First-principles data

tetragonal Sc4CSn2(001) (space group #139), 14.8 Å slab
functional: DFT (r2SCAN)
remark: doubtful: the gap is so narrow that the bands may be crossed or inverted
calculated E_g^dir: 0.127 eV

Cd6SSe5 (space group P31m)
functional: HSE12s
calculated E_g^dir: 1.719 eV

tetragonal Cs2TlVSe4(100) (space group #121), 12.7 Å slab
functional: HISS
calculated E_g^dir: 2.723 eV

LiPoO2Br (space group P21/m), (001) surface, 14.4 Å film
functional: hybrid DFT (HSE06)
calculated E_g^dir: 2.966 eV

orthorhombic gallium monoxide (GaO) (space group #71), (010) surface plane, 9.9 Å slab
functional: hybrid DFT (HSE06)
calculated E_g^dir: 3.155 eV

B4NP2As (space group Cm), (010) surface, 4.6 Å film
functional: DFT (r2SCAN)
calculated E_g^dir: 0.261 eV

monoclinic Ag2PdO2 (space group #12)
functional: GW (G0W0@r2SCAN)
calculated E_g^dir: 1.277 eV

sodium monophosphide (NaP), (001) slab, around 10 angstroms thick, outermost sodium swapped out for potassium
functional: hybrid DFT (HSE06)
calculated E_g^dir: 1.111 eV

YHOS (space group P21/m), (010) surface, 9.7 Å film
functional: hybrid DFT (HSE06)
calculated E_g^dir: 4.058 eV

monoclinic AgBi2Se3Cl(010) (space group #11), 6.1 Å slab
functional: HISS
calculated E_g^dir: 2.125 eV

monoclinic MgCu2In2S5(010) (space group #8), 3.9 Å slab
functional: HLE16
calculated E_g^dir: 1.778 eV

monoclinic In4GaAs4Sb(010) (space group #8), 4.3 Å slab
functional: HISS
calculated E_g^dir: 2.385 eV